Calculated properties

adsorbate-free Y2O3(111) in the bixbyite structure, surface Y atom (bonded to 5 O, and to O of the adsorbate; 1.2 Å below the adsorbate-free surface's top heavy atom; one of 2 alike) beside intact adsorbed HCOOH, surface coverage 0.52 nm⁻²
functional: r²SCAN ΔSCF on r²SCAN+rVV10 geometries
remark: its lab check passed, but had no case like this; its calibration, in a metal, may not carry over; at best metastable, as a reacted form is lower; less sure for a transition metal in a compound
Y 3d5/2 binding energy (referenced to the vacuum level of the adsorbate-free surface, calibrated to one measured line): 160.97 eV